Boltzmann equation in r2SCAN predicts that monoclinic SrNb2O6 has a r2SCAN BTE coherent share of κ_lat at 300 K of 14.49 %, a ratio of maximum to minimum directional lattice thermal conductivity at 300 K from the Boltzmann transport equation with the r2SCAN functional of 1.43, a lattice thermal conductivity along the least conductive direction at 300 K (BTE, r2SCAN) of 3.56 W/m·K, a mean phonon Γ/ω at 300 K (r2SCAN BTE) of 2.22 % and a r²SCAN-calculated mean κph at 300 K of 4.08 W/m·K.